DFT results

Q: What does HSE06 give for the (010) surface plane of GdO$_3$Sc (P2$_1$/m, monoclinic) (7.7 Å thick layer)?
A: The largest spin moment on one atom is 6.920 μB.

Task: estimate the PBEsol result for the (110) surface plane of Ba$_5$GaZn$_4$ (P4/mmm, tetragonal) (8.5 Å thick layer) (remark: doubtful).
Answer: density of states within about 0.2 eV of the Fermi level 0.863 states/eV per atom

Q: What does r²SCAN+rVV10 give for the (11$\bar{2}$0) surface plane of Ag$_3$Ni$_3$Sn$_2$ (R$\bar{3}$m, rhombohedral) (4.3 Å thick layer) (remark: doubtful: it includes the strain energy of another functional's geometry)?
A: The surface energy is 1.25 J/m2.

Task: estimate the rev-vdW-DF2 result for a freestanding sheet of CaPS$_3$ (C2/m, monoclinic) (1L).
Answer: formation energy -1.09 eV/atom

Q: What does TASK give for Cd$_3$S$_3$TeZn (R3m, rhombohedral)?
A: The hole mass (harmonic mean over directions) is 0.424 m_e.

Q: What does optPBE-vdW give for the (001) surface plane of Ge$_3$PdSc$_3$ (C2/m, monoclinic) (12.3 Å thick layer)?
A: The density of states within about 0.2 eV of the Fermi level is 0.807 states/eV per atom.

Q: What does HSEsol give for cesium on the barium site (Cs$_{\mathrm{Ba}}$) (7-fold site) in Ba$_3$O$_6$V (Cmc2$_1$, orthorhombic) (16.7% Cs-doped)?
A: The calculated gap between filled and empty levels is 2.198 eV and the largest spin moment on one atom is 0.894 μB.

Q: What does r²SCAN+D3(BJ) give for niobium on the tungsten site (Nb$_{\mathrm{W}}$) in S$_4$TaW (P$\bar{6}$m2, hexagonal) (on 1 of 4 sublattice sites)?
A: The density of states within about 0.4 eV of the Fermi level is 0.435 states/eV per atom.

Task: estimate the HSE06 result for lead on the molybdenum site (Pb$_{\mathrm{Mo}}$) (next to 9 Mo, 2 Ta and 3 Ti) in Mo$_8$TaTi$_3$ (Immm, orthorhombic) (on 1 of 24 sublattice sites).
Answer: substitution energy 1.93 eV

Q: What does PBE0 give for SbTe (P-3m1) (remark: doubtful)?
A: The calculated widest gap near the Fermi level is 0.571 eV and the calculated gap between filled and empty levels is 0.571 eV.

Q: What does HSE06 give for the (10$\bar{1}$1) surface plane of Ag$_7$In$_6$ (R$\bar{3}$m, rhombohedral) (14.4 Å thick layer)?
A: The density of states within about 0.2 eV of the Fermi level is 0.238 states/eV per atom.

Task: estimate the r²SCAN+D3(BJ) result for a neutral yttrium vacancy (V$_{\mathrm{Y}}$) in Ga$_2$N$_4$ScY (P2/m, monoclinic) (32 atoms per supercell).
Answer: net spin moment of the cell 3 μB and largest spin moment on one atom 0.360 μB

Task: estimate the PET-OMat-S (machine-learned potential) result for the (010) surface plane of C$_3$FeLa$_3$ (Cmcm, orthorhombic) (10.6 Å thick layer).
Answer: surface energy 0.61 J/m2

Q: What does HSEsol give for the (100) surface plane of AgGaLa$_6$ (I4/mmm, tetragonal) (13.3 Å thick layer) (remark: doubtful: it includes the strain energy of another functional's geometry)?
A: The surface energy is 0.76 J/m2.

Task: estimate the HISS+SOC result for the (100) surface plane of AsGa$_4$InSb$_4$ (Imm2, orthorhombic) (4.3 Å thick layer).
Answer: electron affinity 3.67 eV

Q: What does HSE06 give for the (11$\bar{2}$0) surface plane of Sn$_2$Ta (P6$_2$22, hexagonal) (8.9 Å thick layer) (remark: doubtful: it includes the strain energy of another functional's geometry)?
A: The surface energy is 1.22 J/m2.

Task: estimate the PBEsol result for Al$_3$CoCu$_2$Sc$_2$Zr (Amm2, orthorhombic).
Answer: volume 16.0 Å³/atom

Task: estimate the PBEsol result for a neutral In vacancy in InGaBP3 (Cm) (36-atom cell, from the pure elements).
Answer: formation energy 2.54 eV

Q: What does HSE06 give for a neutral selenium vacancy (V$_{\mathrm{Se}}$) (site 5 of 5) in MgSSe$_5$Zn$_5$ (Cm, monoclinic) (36 atoms per supercell)?
A: The calculated widest gap near the Fermi level is 2.404 eV and the calculated gap between filled and empty levels is 2.404 eV.

Task: estimate the r²SCAN+D3(BJ)-ATM result for Sn substituting for As in BaPtAs2O8 (C2/m) (1 in 6).
Answer: calculated widest gap near the Fermi level 1.720 eV and calculated gap between filled and empty levels 0.186 eV

Q: What does rVV10 give for a freestanding sheet of Se$_6$SnTaZr (Cm, monoclinic) (1L)?
A: The density of states within about 0.2 eV of the Fermi level is 0.301 states/eV per atom.

Q: What does PBEsol give for Ag$_5$Pt$_4$ (I4/mmm, tetragonal)?
A: The volume is 15.8 Å³/atom.

Task: estimate the LDA result for the (010) surface plane of Ge$_2$Se$_2$SnTe (Cmc2$_1$, orthorhombic) (9.1 Å thick layer).
Answer: electron affinity 4.05 eV

Q: What does BEEF-vdW give for the (100) surface plane of AgBaFS (P4/nmm, tetragonal) (12.6 Å thick layer)?
A: The electron affinity is 2.85 eV.